## ceria (CeO2) (No. 225), Fe interstitial
r²SCAN with HSE06 band edges results
remark: further charges may be stable
spectral width of the emission at T = 300 K (h⁺ capture, initial q = +1): 0.41 eV

## SrCa3O4 (No. 221), Sr vacancy, in the growth that favours it most
r²SCAN with HSE06 band edges results
remark: further charges may be stable
defect formation energy at mid-gap: 0.96 eV

## Ca3AsN (No. 62), self-localized hole
DFT (r2SCAN) results
remark: no self-trapped carrier was found
E_trap: 0.00 eV

## KTP-type RbTiO(PO4), F at the O position, site 4a at 0.22 0.55 0.68
r²SCAN with HSE06 band edges results
number of unpaired electrons (q = +1): 0.00
number of unpaired electrons (q = 0): 1

## Nd(IO3)3 (No. 14), S at the O position, site 4e at 0.33 0.59 0.88, in equilibrium with the phases into which the crystal would decompose
r²SCAN with HSE06 band edges results
remark: further charges may be stable
defect formation energy at mid-gap: 8.52 eV

## (010)-oriented NiMoO4 surface (No. 63), top layer 2 O, then Mo
r²SCAN+U results
surface energy per unit area: 0.79 J m⁻²

## CdZn4Te4Se (No. 44), Zn vacancy, site 4d at 0 0.4 0.03, in the growth that favours it most
r²SCAN+rVV10 with HSE06 band edges results
remark: further charges may be stable
energy of formation for net charge -1 with the electron chemical potential at the VBM: 1.99 eV
energy of formation for net charge -2 with the electron chemical potential at the VBM: 2.68 eV

## Ca3Si8P14 (No. 14), Si vacancy, site 4e at 0.08 0.19 0.46
r²SCAN with HSE06 band edges results
remark: further charges may be stable
300 K emission peak width (FWHM) for capture of a CBM electron by the +1 charge state: 0.28 eV

## AgCuCdSiS4 (No. 82), Al at the Si position, in the growth that favours it most
r²SCAN with HSE06 band edges results
defect formation energy at mid-gap: 0.29 eV

## (001)-oriented CsMgCl3·6H2O surface (No. 15), top layer half a plane of CsCl2, then H, from the bulk band edges
hybrid DFT (HSE06) results
VBM depth below vacuum: 7.79 eV

## HfGeO4 (I41/a), (101) surface, ending in O over Ge
DFT (r2SCAN) results
calculated surface electronic gap: 4.00 eV

## hafnon (HfSiO4), Al at the Si position neighboring Al at the Si position
hybrid DFT (HSE06) results
remark: the host may rearrange around Al_Si–Al_Si(+1)
binding energy for Al_Si (q = 0) + Al_Si (q = +1) ⇌ (Al_Si–Al_Si) (q = +1) (positive = bound): 1.09 eV

## V0.375Ti0.625O2 (Pmma), random alloy
r²SCAN+U results
remark: The cell didn't keep the structure that is given, since the atoms of one kind of site moved 0.10 Å together, so its values are those of a distorted form
mean bond length d_av(V–O): 1.94 Å
mean bond length d_av(Ti–O): 1.96 Å

## (10-14)-oriented MgSe surface (No. 160), top layer Mg, then Se, from the bulk band edges
hybrid DFT (HSE06) results
VBM depth below vacuum: 7.11 eV

## InGaZnO4 (No. 10), Ga-on-Zn antisite neighboring the Zn vacancy, an ordered alloy
hybrid DFT (HSE06) results
remark: the host may rearrange around Ga_Zn–v_Zn(+2); a lower state of Ga_Zn–v_Zn(+2) may be missing
(−/2+) transition level above the valence band: 0.94 eV
(−/2+) transition level below the conduction band: 2.04 eV

## CeIr2Si2 (I4/mmm), (001) surface, ending in half a plane of Ce over Si
DFT (r2SCAN) results
surface energy per unit area: 1.59 J m⁻²